First-principles data

4H-SiC (P63mc), (Si_C + O_C) complex, 4H polytype, charge +1, spin 1/2, on the hexagonal site of C and the quasi-cubic site of C, about Cs symmetry, nucleus: Si with 4 C at 1.85 to 1.88 Å, 2.93 Å from the atom with the most spin, mean of 2 alike
functional: PBEsol on HSE06 geometries
remark: this charge is never the stable one
net unpaired spin inside the atomic Voronoi polyhedron: 0.022 electrons